{"compound": "BaGa", "space_group": "R-3m", "system": "neutral O interstitial, 28-atom cell", "method": "MS0", "remark": "doubtful: the moment doesn't fit the electron count, so bands are partly filled on this k-mesh", "total spin moment m_s of the cell [μB]": 1, "maximum site-projected spin moment [μB]": 0.011}
{"compound": "hexagonal Bi2Ge3O9", "space_group": "#176", "system": "manganese on the bismuth site (MnBi), 1 out of 4", "method": "DFT-PBEsol", "total spin moment m_s of the cell [μB]": 4, "maximum site-projected spin moment [μB]": 3.149}
{"compound": "MgSeO4", "space_group": "Pnma", "system": "Br substituting for O (site 3 of 3), 1 in 32", "method": "DFT-r2SCAN", "total spin moment m_s of the cell [μB]": 1, "maximum site-projected spin moment [μB]": 0.329}
{"compound": "rhombohedral H4MnAs3NS6", "space_group": "#146", "system": "carbon on the nitrogen site (CN), 1 out of 4", "method": "r2SCAN+rVV10", "total spin moment m_s of the cell [μB]": 19, "maximum site-projected spin moment [μB]": 4.432}